Vacancy-assisted Os migration in WC (P6̄m2) (on W's site, paired with a vacancy of W) was studied in PBEsol on r2SCAN geometries (remark: the same calculation in r2SCAN missed its lab check), where its E_a for diffusion at constant c_v equals 3.98 eV. Within optB86b-vdW on r2SCAN geometries, vacancy-assisted Mn migration in NbN (P6̄m2) (on N's site, paired with a vacancy of N) (remark: the same calculation in r2SCAN missed its lab check; an upper bound; a lower path may be missing) is found to have an E_a for diffusion at constant c_v of 2.56 eV. Within PBEsol on r2SCAN geometries, vacancy-assisted Rh migration in RuAl (Pm3̄m) (on Al's site, paired with a vacancy of Al) (remark: the same calculation in r2SCAN missed its lab check; a lower, disordered structure isn't counted; an upper bound; the vacancy wasn't relaxed in its final electronic state) is found to have an E_a for diffusion at constant c_v of 3.06 eV. Within r²SCAN, vacancy-assisted Os migration in TaN (P6̄2m) (on Ta's site, paired with a vacancy of Ta) (remark: this method missed its lab check; may not be converged with the cell's size) is found to have an E_a for diffusion at constant c_v of 3.34 eV.